Computed values

- MgZn2Se3 (space group I-4m2): PET-OMat-S (machine-learned potential) modulus of rigidity (Hill average) 22.89 GPa, Hill-averaged Young's modulus 59.83 GPa, elastic stiffness c11 88.97 GPa, elastic stiffness c12 23.70 GPa, elastic stiffness c13 41.88 GPa, elastic stiffness c33 72.22 GPa
- VWCN (space group R3m): DFT-PBE average volume per atom 9.9 Å^3/atom